- methylated silica glass (SiCOH) with three Si atoms for every two methyl groups (simulation cell Si27C18O45H54), reaction Si-O + HBr → Si-Br + H-O of one molecule with one Si-O bond, single typical site, bond length 1.61 Å, target Si coordination: 4 O, leaving O coordination: 2 Si, bond angle at O: 145°, evaluated for the reaction product: r²SCAN+rVV10 (remark: the glass is a bond-switching model) distance between the attacked Si and the leaving O 3.61 Å, distance from the molecule-derived Br to the attacked Si site 2.19 Å, distance of the transferred hydrogen atom from the molecule's bromine atom 2.92 Å, distance d(O–H) between the leaving and transferred atoms 0.97 Å
- AlH3(N(CH3)3) adsorbed on Al/Rh-terminated RhAl(110): detailed balance with unit sticking on r²SCAN+rVV10//rev-vdW-DF2 (remark: the same calculation in rev-vdW-DF2 missed its lab check on binding energies) log10 k_des (s⁻¹) at 200 °C -20.8, log10 k_des (s⁻¹) at 300 °C -14.2, log10 k_des (s⁻¹) at 400 °C -9.6